DFT results

At the PET-OMat-S (machine-learned potential) level, TaCrC2 (P4/mmm) shows a lowest optical phonon at the zone centre (negative if imaginary) of 108.8 cm⁻¹.
According to PBE+U, RhMn3O6 (P21/c) has a largest spin moment on one atom of 4.220 μB.